nickel trialuminide (NiAl3) (space group C2/m) | PBEsol | shortest interatomic distance: 2.550 Å